## vacant Si site near the interface between a SiO2 overlayer and Si0.75Ge0.25(001) constrained to the in-plane lattice of Si, 0.9 Å into the Si0.75Ge0.25 from interface 1, at a site bonded to 2 O + 2 Si, Fermi level at the VBM of Si0.75Ge0.25, against Si
hybrid DFT (HSE06) results
remark: one site in one model; the defect moves or rebonds away from this site; includes a wider rearrangement of the stack; not converged with the cell's size; not checked against measurements
E_f (q = 0): 1.60 eV

## WZ AlN(0001) between (0001)-oriented ruthenium plates with no voltage across them, 8 cation planes thick, hcp Ru strained to fit the film, abrupt single-domain model, with 1/3 N removed for each outermost cation at its top interface, polarized toward the top interface, planes counted from the interface that the polarization points away from
r2SCAN+rVV10 results
remark: not checked against measurements
g(EF) for cation layer 1: 0.0080 per eV per cation
g(EF) for cation layer 2: 0.00069 per eV per cation
g(EF) for cation layer 3: 7.2e-05 per eV per cation
g(EF) for cation layer 4: 1.6e-05 per eV per cation
g(EF) for cation layer 5: 6.3e-05 per eV per cation
g(EF) for cation layer 6: 0.00033 per eV per cation

## IGZO [P2/m], nearest-neighbor F_i–F_i pair, with its cations ordered, net spin 1 μB at charge -1 and 0 μB at charge -2, in a metastable form at charge -2
hybrid DFT (HSE06) results
remark: one charge is never the lowest (negative U); such values missed their lab check
emission FWHM at 0 K for hole capture in charge state -2: 0.43 eV

## SrO in the rock-salt structure with Be occupying 1 of the 16 Sr sites in the cell, stress-free, space group R3m, pseudocubic axes a ≤ b ≤ c
DFT (PBEsol) results
remark: the same calculation in r2SCAN+rVV10 missed its lab check
soft-mode frequency (E ∥ a): 207 cm^-1
frequency of the soft mode polarized along b: 207 cm^-1
wavenumber of the soft transverse optical phonon polarised along c: 207 cm^-1
relative contribution of the soft mode to the lattice dielectric constant along a: 0.34
soft-mode share of the b-axis lattice permittivity: 0.34
soft-mode fraction of the ionic dielectric constant along c: 0.34

## gas-phase formation of GeHI3 and H2 from GeH2I2 and HI by protonolysis
ωB97M-V//ωB97X-D3(BJ) results
transmission coefficient κ (Eckart tunneling, highest TS, 100 °C): 1.8
transmission coefficient κ (Eckart tunneling, highest TS, 200 °C): 1.4
transmission coefficient κ (Eckart tunneling, highest TS, 300 °C): 1.3
transmission coefficient κ (Eckart tunneling, highest TS, 400 °C): 1.2

## transition state of the gas-phase reaction Mo(N(CH3)2)4 + cyclo[OSiH2OSiH2] → Mo(OSiH2OSiH2N(CH3)2)(N(CH3)2)3, singlet path, step 2 of 2; second reactant: a molecular model of a siloxane ring of two Si; surface modeled: silica
ωB97X-D3(BJ) results
absolute value of the imaginary frequency: 76 cm^-1
sum of Hirshfeld atomic charges Σq over the fragment from reactant 1: 0.31 e

## amorphous Ga2O3, O atom (bonded to 2 Ga; to 3 Ga without the defect; 3.12 Å from the defect) at an O vacancy holding one H (charge +1; as H on metal; the missing O was bonded to 3 Ga; nearest metals Ga at 1.9 Å, Ga at 2.2 Å, Ga at 2.2 Å, Ga at 3.2 Å and Ga at 3.4 Å)
DFT (r2SCAN) results
remark: such values missed their lab check; a learned potential made the glass
nuclear quadrupole coupling constant C_Q of ¹⁷O: -4.82 MHz
quadrupolar asymmetry: 0.83

## TaSi2 [P6222], Hf on Ta's site
DFT (r2SCAN) results
remark: not checked against measurements
solution energy of Hf relative to bulk Hf and bulk Ta: -0.05 eV

## amorphous In-Ga-Zn oxide (In:Ga:Zn = 10:1:1), O atom (bonded to 3 In and 1 Ga; 2.55 Å from the defect) at an O vacancy with one H 3.3 Å away (charge -1; as H on metal; the missing O was bonded to 2 Ga and 1 Zn; the metals nearest to the vacant site are Ga at 1.6 Å, In at 2.0 Å, Ga at 2.2 Å, Zn at 3.3 Å and In at 3.7 Å)
DFT (r2SCAN) results
remark: such values missed their lab check; a learned potential made the glass; it may ionize in a larger cell; metals trap two of the electrons, and in HSE06 such forms are almost never as stable as charge +1; includes a lasting rearrangement of the glass
nuclear quadrupole coupling constant C_Q of ¹⁷O: 3.75 MHz
quadrupolar asymmetry: 0.67

## bond-breaking step (CH3)3CNH2* → CH3C(CH2)(CH3)NH2* + hydrogen adatom on rhodium (111) with a preadsorbed CO density of 7.9 nm⁻², 1.01 nm² cell
rev-vdW-DF2 results
remark: this method missed its lab check on clean surfaces' barriers; any barrier to entering the layer is left out
apparent activation energy relative to the gas-phase reactant: -1.06 eV

## N2O(ads) → NO(ads) + N(ads) on acetylacetonate-covered Ru(0001) (2.5 ligands/nm²), 1.59 nm² cell, acac: acetylacetonate
harmonic transition-state theory on RPBE//rev-vdW-DF2 results
log10 of the forward rate coefficient in s⁻¹ at 200 °C: 13.0
log10 of the forward rate coefficient in s⁻¹ at 300 °C: 13.1
log10 of the forward rate coefficient in s⁻¹ at 400 °C: 13.1
log10 of the backward rate constant in site⁻¹ s⁻¹ at 300 °C and unit coverages: -4.2
log10 of the reactive sticking coefficient at 300 °C, neglecting site blocking by the layer: -2.6

## a-GeSe2, reaction Se-Se + H2S → Se-SH + H-Se of one molecule with one Se-Se bond, at one 2.34 Å bond picked for a low transition state, with the attacked Se bonded to 1 Se and 1 Ge, and the leaving Se to 1 Se and 1 Ge at an angle of 102° to the bond
transition-state theory on r2SCAN+rVV10 results
remark: not checked against measurements; a learned potential made the glass; other bonds change too; no tunnelling or back reaction
base-10 logarithm of the ZPE-inclusive rate prefactor in s⁻¹ at 900 °C: 11.6

## a-In-Zn-O (cation ratio In:Zn = 1:5), O atom (bonded to 2 In and 2 Zn; 3.26 Å from the defect) at interstitial H (charge -1; as a hydroxyl; nearest metals Zn at 2.4 Å, Zn at 2.6 Å, Zn at 2.7 Å, Zn at 2.9 Å and Zn at 3.0 Å)
DFT (r2SCAN) results
remark: such values missed their lab check; a learned potential made the glass; it may ionize in a larger cell; metals trap two of the electrons, and in HSE06 such forms are almost never as stable as charge +1
nuclear quadrupole coupling constant C_Q of ¹⁷O: 2.50 MHz
quadrupolar asymmetry: 0.61

## bare β-Si3N4(10-10), F atom (bonded to H, and to Si of the surface) of intact adsorbed HF, coverage 0.76 per nm²
r2SCAN ΔSCF on r2SCAN+rVV10 geometries results
remark: not checked against measurements; at best metastable, as a reacted form is lower
F 1s CLS in the initial-state approximation, relative to F bonded to H in isolated HF molecules: 4.22 eV

## fluorinated anatase TiO2(101) (5.2 terminal F nm⁻², 5.2 bridging F nm⁻²), etch step *TiF + *O + HF(g) + HF(g) → *TiF-F + *O-H + HF(g), where F is shared with Ti (HF splitting its H-F bond over TiF and O, with a second HF as the proton's relay), at a site with one Ti that starts bonded to O at 1.86, O at 1.93, O at 1.93, O at 1.96, O at 2.00 and F at 1.98 Å, 1.16 nm² cell
HSE06-D3(BJ)//r2SCAN+rVV10 results
remark: not checked against measurements
total binding energy of the two coadsorbed reactants relative to the free molecules and surface (negative if bound): -0.58 eV
net energy change from isolated reactants to isolated products: 0.72 eV
adsorbed product complex energy with respect to the isolated reactants: 0.42 eV
energy required to desorb the volatile reaction product: 0.30 eV

## the reaction SiH3CH3* → SiH2CH3* + H* on Si-terminated Mo3Si(110) precovered with 5.9 I per nm², 1.35 nm² cell
RPBE//rev-vdW-DF2 results
remark: the layer rearranges into a higher form than its reference, and a lower one may exist; getting through the layer probably has a higher barrier; it binds differently on the clean surface
transition-state destabilisation relative to the clean surface, both energies referenced to the gas (positive = less stable): 1.71 eV

## Au on Si's site with added H near the interface of Si4O5N2 on Si(001), 3.4 Å into the Si from interface 1
hybrid DFT (HSE06) results
remark: one site in one model; not checked against measurements
ΔE_pass (molecular H2 reference, EF at Si midgap, negative if exothermic): -0.15 eV

## dimerized Si0.5Ge0.5(100)-(2×1) with all dimer atoms singly capped by hydrogen, etch step (*Ge)(*Si)Ge(OH)2 + H2O(g) + H2O(g) → (*Ge)Ge(OH)3 + *SiH + H2O(g) (H2O breaking the Ge-Si back bond, with a second H2O as the proton's relay; once the site has reacted with 1 H2O), at the Ge that starts bonded to O at 1.79, O at 1.80, Si at 2.40 and Ge at 2.44 Å, whose 2.40 Å bond breaks, 1.22 nm² cell
rev-vdW-DF2//r2SCAN+rVV10 results
remark: r2SCAN+rVV10 missed its lab check on barriers; a lower path may exist; one random arrangement of the alloy
E_act (adsorbed reactants → TS): 2.19 eV
TS energy relative to isolated reactants: 1.19 eV
transition-state energy relative to the adsorbed products: 1.38 eV

## interstitial Rh in borosilicate glass at 4 B : 15 Si, charge 0, mean over cells' lowest sites
PBEsol on r2SCAN geometries results
remark: not checked against measurements; the glass is a bond-switching model
heat of solution relative to bulk Rh: 4.37 eV
E_sol vs. isolated Rh atom: -2.30 eV

## tantalum diboride [P6/mmm], sodium diffusion by exchange with a vacancy, on Ta's site, paired with a vacancy of Ta
DFT (r2SCAN) results
remark: a structure wasn't relaxed in its final electronic state
Bader charge on Na at the saddle point: 0.79 e
Na magnetic moment at the saddle point: 0 μ_B
relaxation volume at the saddle point: 4.9 Å^3
shortest Na-B interatomic distance at the saddle point: 2.42 Å
shortest Na-Ta interatomic distance at the saddle point: 3.05 Å

## alpha-alumina [R-3c], Na_Al defect, net spin 3 μB at charge +1 and 2 μB at charge 0
DFT (r2SCAN) results
remark: the spin is unsure; such barriers missed their lab check, and real ones can be far lower
classical hole trapping barrier from configuration-coordinate potential energy curves, defect charge 0 before capture: 0.06 eV

## magnesium oxide [Fm-3m], As_Mg defect, neutral, 1 unpaired electron
DFT (PBEsol) results
As–O distance to the 4 nearest O neighbors: 2.17 Å
As–O bond-stretching stiffness for each of the 4 O atoms closest to As: 1.7 eV/Å²
interatomic distance r between As and its 5th–6th closest O atoms: 2.34 Å
k_stretch(As–O) for the 5th–6th nearest O: 3.5 eV/Å²

## added lanthanum atom in densified amorphous SiO2, charge +2, Fermi level at mid-gap, mean over cells' lowest sites
DFT (r2SCAN) results
remark: not checked against measurements; the glass is a bond-switching model
heat of solution relative to bulk La: -0.87 eV
E_sol vs. isolated La atom: -4.80 eV

## gaseous NbOBr3, name: tribromooxoniobium
binary-encounter-Bethe (BEB) theory on G0W0 levels//ωB97X-D3(BJ) results
remark: not checked against measurements
total ionisation cross section σ_ion for 100 eV electrons: 17.0 Å²
total ionisation cross section σ_ion for 200 eV electrons: 13.2 Å²
total ionisation cross section σ_ion for 500 eV electrons: 7.58 Å²
total ionisation cross section σ_ion for 1000 eV electrons: 4.56 Å²

## siloxane-terminated α-quartz SiO2(0001), bare, etch step (*O)3SiF + HF(g) + NH3(g) → (*O)2SiF2 + *OH + NH3(g) (HF breaking the Si-O back bond, with NH3 as the proton's relay; once the site has reacted with 1 HF), 1.44 nm² cell
HSE06-D3(BJ)//r2SCAN+rVV10 results
remark: one edge is a state of the slab's back
calculated pre-reaction bandgap of the thin slab with surface states: 7.43 eV
slab valence band maximum (VBM) including surface states, relative to vacuum, before reaction: -9.56 eV
lowest unoccupied orbital energy of the initial slab on the absolute vacuum scale: -2.13 eV
calculated electronic gap of the thin product slab (surface states included, no gas-phase products present): 7.14 eV
highest occupied eigenvalue of the reacted slab, referenced to the vacuum level, with no gas-phase products present: -9.32 eV
lowest unoccupied orbital energy ε_LUMO of the slab relative to E_vac (post-step, any volatile product removed): -2.18 eV

## neutral complex [Te(C2H3O2)(OH)3(H2O)] in water, distorted square pyramidal, singlet, ligand bound by 1 carboxyl O; ligand, in any protonation state: acetate
B3LYP-D4/C-PCM with no outer waters results
largest harmonic vibrational wave number ν̃: 3830 cm^-1

## substitutionally Al-doped MgZnO2 (Pmc21), Al_Mg on 3.12% of the Mg sites, 6.6×10²⁰ cm⁻³, ordered alloy, periodic array of neutral dopants, at the undoped r2SCAN lattice, no spin-orbit coupling
TASK on r2SCAN geometries results
remark: not checked against measurements
electron Fermi energy (EF − Ec) with the donors replaced by host atoms and their electrons compensated by jellium: 0.691 eV

## m-hafnium oxide, nearest-neighbor Ba_Hf–H_i pair, net spin 1 μB at charge 0 and 0 μB at charge -1, in a metastable form at charge -1
DD-r2SCAN results
remark: one charge is never the lowest (negative U); the host also self-traps holes; such values missed their lab check
photon energy of vertical emission on hole capture at charge -1, if radiative: 0.53 eV
vertical hole photoionization energy of the defect in charge state 0: 3.55 eV

## Se-substituted InN (P63mc, N-site dopant fraction 6.25%, dopant concentration 2.0×10²¹ cm⁻³), periodic array of neutral dopants, at the undoped r2SCAN lattice, no spin-orbit coupling
LAK on r2SCAN geometries results
remark: not checked against measurements
rigid-band EF − E_CBM of the pure host at equal electron concentration: 2.016 eV
DOS at the Fermi level in the rigid-band approximation (undoped host, same electron density): 2.9e+21 per eV per cm³

## HfZrO4 [Pc], Ga on Hf's site next to N on O's site, polar orthorhombic phase, Hf and Zr in alternate (001) planes, charge +3, spin 1/2, on the O site with 1 Hf and 2 Zr at a mean 2.11 Å, about C1 symmetry
r2SCAN on HSE06 geometries results
sum of Ga atomic spin populations: 0.02 electrons
sum of Hf atomic spin populations: 0.01 electrons
sum of N atomic spin populations: 0.52 electrons
sum of O atomic spin populations: 0.43 electrons
sum of Zr atomic spin populations: 0.02 electrons

## SiH2I2* → SiHI2* + H* on I-precovered, Si-terminated NbSi2(10-12) (5.2 I/nm²), 1.53 nm² cell
harmonic transition-state theory on optB88-vdW//rev-vdW-DF2 results
remark: the same calculation in rev-vdW-DF2 missed its lab check on clean surfaces' barriers; the surface itself rearranges; any barrier to entering the layer is left out
log10 of the reactive sticking coefficient at 300 °C, neglecting site blocking by the layer: -4.1

## free-standing (-111) slab of monoclinic (P21/c) ZrO2 with 6 cation layers, bare, doped with 2 Nd for Zr and 1 O vacancy per 44 Å² cell, dopants in the second cation layer
PBEsol on r2SCAN+rVV10 geometries results
remark: not checked against measurements; includes a move of the O vacancy to the surface
E_sol(Nd), hexagonal Nd2O3 consumed, monoclinic ZrO2 released: 0.253 eV per Nd
change in vacuum-level discontinuity on dopant incorporation (surface near the dopants minus remote surface): -0.18 eV